First-principles data

LAK on r²SCAN geometries run on melt-quenched amorphous InGaZnO4 (quench rate 270 K/ps), O atom (bonded to 4 In; 3.72 Å from the defect) at interstitial H (charge +1; as a hydroxyl; nearest metals Zn at 2.4 Å, Zn at 2.5 Å, Ga at 2.6 Å, In at 2.8 Å and Zn at 2.8 Å) (remark: such values missed their lab check; a learned potential made the glass; includes a lasting rearrangement of the glass) finished: quadrupole coupling C_Q of ¹⁷O = 2.02 MHz